Calculated properties

Within PET-MAD-S 1.6 (machine-learned potential), cubic Ga$_{4}$AsP$_{3}$ [P$\bar{4}$3m, #215] (+1.2% uniaxial strain along [110]) is found to have a volume of 21.0 Å³ per atom.

Within DFT-PBEsol, rhombohedral Li$_{2}$Co$_{3}$TaO$_{8}$ [R$\bar{3}$m, #166] is found to have a mean electron effective mass of 1.87 electron masses.

tetragonal InAlP$_{2}$ [P$\bar{4}$m2, #115] (-3% uniaxial strain along [001]) was studied in GFN1-xTB (tight binding), where its lowest optical phonon at the zone centre (negative if imaginary) equals 65.86 cm⁻¹.

rhombohedral AuVO$_{2}$ [R$\bar{3}$m, #166] was studied in DFT-PBE, where its density of states within about 0.2 eV of the Fermi level equals 0.452 states/eV per atom, its mean Fermi velocity equals 3.066 10⁵ m/s, its spin polarisation near the Fermi level equals 85.89 % and its largest spin moment on one atom equals 0.799 μB.

Within DFT-PBE, trigonal HfZrNbN$_{3}$ [P3m1, #156] (+1.5% biaxial strain in the (0001) plane, other dimensions held) is found to have a density of states within about 0.2 eV of the Fermi level of 0.374 states/eV per atom and a mean in-plane stress, positive in tension of 8.527 GPa.

Within revTPSS, tetragonal CoNi$_{3}$CuAl$_{5}$ [P4mm, #99] is found to have a density of states within about 0.2 eV of the Fermi level of 0.382 states/eV per atom, a spin polarisation near the Fermi level of 4.59 % and a largest spin moment on one atom of 0.536 μB.

Within DFT-PBE, thortveitite-type In$_{2}$Ge$_{2}$O$_{7}$ (at 6 GPa) (remark: doubtful) is found to have a hole mass (harmonic mean over directions) of 1.769 m_e.

rhombohedral CdZnGe$_{2}$O$_{6}$ [R3, #146] was studied in DFT-PBE (remark: doubtful), where its lattice constant c equals 14.65 Å.

Within MACE-MPA-0 (machine-learned potential), antifluorite K$_{2}$ReBr$_{6}$ (+2% biaxial strain in the (111) plane, other dimensions held) (remark: not the ground state) is found to have an energy relative to the unstrained cell of 1.949 meV/atom and a mean in-plane stress, positive in tension of 0.440 GPa.

Within DFT-PBE, orthorhombic PbTiO$_{3}$ [Amm2, #38] is found to have a formation energy of -2.32 eV per atom. As measured, PbTiO3 (P4mm) has a formation enthalpy of -1195 kJ/mol (298 K).

Within DFT-PBE, hexagonal BN [P$\bar{6}$m2, #187] (remark: doubtful: it includes the strain energy of another functional's geometry) is found to have an energy relative to the wurtzite structure of 2511 meV/atom.

Within SCAN, cubic Ni$_{2}$InSn [Fm$\bar{3}$m, #225] (-1% biaxial strain in the (001) plane) is found to have a density of states within about 0.2 eV of the Fermi level of 0.325 states/eV per atom and a mean Fermi velocity of 8.062 10⁵ m/s.

Within DFT-PBEsol, rhombohedral LiFe$_{6}$Ge$_{3}$Si [R3m, #160] (-1.2% uniaxial strain along [0001]) is found to have a density of states within about 0.4 eV of the Fermi level of 0.770 states/eV per atom, a spin polarisation near the Fermi level of -40.58 % and a largest spin moment on one atom of 1.831 μB.

Within DFT-r2SCAN, orthorhombic MgSiAs$_{2}$O$_{8}$ [Amm2, #38] (remark: doubtful) is found to have a hole mass (harmonic mean over directions) of 2.946 m_e.

D023 HfAl$_{3}$ [I4/mmm, #139] (at 5 GPa) was studied in DFT-r2SCAN, where its lattice constant a equals 3.922 Å, its lattice constant c equals 16.81 Å, its density equals 6.662 g/cm³, its mean distance to the nearest neighbour equals 2.774 Å, its shortest distance from Hf to its first shell of neighbours equals 2.775 Å and its longest distance from Hf to its first shell of neighbours equals 2.942 Å. Measurements on HfAl3 (I4/mmm) at ambient pressure find a density of 6.31 g/cm³ (X-ray). Measurements on HfAl3 (ZrAl3 type (DO23), I4/mmm) at ambient pressure find a = 3.98 Å (slightly Al-rich).

Within r2SCAN+rVV10, β-NaFeO2-type LiInSe$_{2}$ (-3% biaxial strain in the (010) plane) is found to have a mean electron effective mass of 0.25 electron masses.

Within PW91, KPb2PCl2 [P-6m2] (at 2 GPa) is found to have a computed band gap of 0.19 eV.

marcasite-type FeSe$_{2}$ (-1% biaxial strain in the (010) plane) was studied in GW (G0W0 from PBE), where its computed band gap equals 0.60 eV. When unstrained FeSe2 (Pnnm) is measured, the band gap is 0.9 eV.

Within PBE+U, Mg2Mn9GaO16 [R3m] is found to have a formation energy of -2.15 eV per atom.

Within DFT-PBE, MgSnO3 [Cm] is found to have a formation energy of -1.91 eV per atom.

Within PBEsol+D3, orthorhombic Cd$_{2}$SeTe [Pmn2$_{1}$, #31] is found to have a lowest optical phonon at the zone centre (negative if imaginary) of 24.00 cm⁻¹.

monoclinic Ru$_{3}$Cu$_{4}$Al$_{3}$ [Pm, #6] (at 5 GPa) was studied in revTPSS, where its density of states within about 0.2 eV of the Fermi level equals 0.527 states/eV per atom.

orthorhombic ZnCd$_{3}$S$_{4}$ [Amm2, #38] (Imm2 order) was studied in Stillinger-Weber (force field), where its energy relative to the P-43m order equals 2.823 meV/atom.

orthorhombic Al$_{4}$P$_{2}$AsSb [Pmm2, #25] was studied in GFN1-xTB (tight binding), where its lowest optical phonon at the zone centre (negative if imaginary) equals 37.40 cm⁻¹.